compound	case	functional	remark	areal density of contacts from the film's O to the electrode's Si [per nm²]	shortest length of contacts from the film's O to the electrode's Si [Å]	mean length of contacts from the film's O to the electrode's Si [Å]	areal density of contacts from the film's Hf to the electrode's Si [per nm²]	shortest length of contacts from the film's Hf to the electrode's Si [Å]	mean length of contacts from the film's Hf to the electrode's Si [Å]
short-circuited CoSi2(001)/Hf0.5Zr0.5O2(001)/CoSi2(001) capacitor with a ferroelectric Pca2_1 film and Si-terminated electrodes	8 cation planes thick, ordered alloy, fluorite-type CoSi2 strained to fit the film, abrupt single-domain model, polarization counted from cubic fluorite, with 1/2 O removed and 1/2 F added for each outermost cation at its top interface, polarized away from the top interface, at the interface that the polarization points toward	r2SCAN+rVV10	not checked against measurements; the electrode is strained by up to 5.1%	7.6	1.73	1.73	15.1	2.81	2.95